Computed values

ωB97X-D3(BJ) run on gaseous TeH(OEt)⁻, doublet, anion of: ethoxohydridotellurium finished: Te Hirshfeld charge = -0.38 e, Hirshfeld atomic charge of the terminal H on the Te centre = -0.04 e, Hirshfeld partial charge of the ethoxo group = -0.57 e, spin population (Hirshfeld) of the tellurium atom = 0.69, unpaired spin population on the terminal H of the central Te from Hirshfeld analysis = 0.01, Hirshfeld spin population on the ethoxy ligand = 0.30
ωB97X-D3(BJ) run on gaseous Te(iPr)F⁺, doublet, cation of: fluoro(isopropyl)tellurium finished: Te Hirshfeld charge = 0.87 e, Hirshfeld partial charge of the i-Pr group = 0.25 e, F Hirshfeld charge = -0.12 e, spin population (Hirshfeld) of the tellurium atom = 0.86, Hirshfeld spin population on the isopropyl ligand = 0.07, spin population (Hirshfeld) of the fluorine atom = 0.07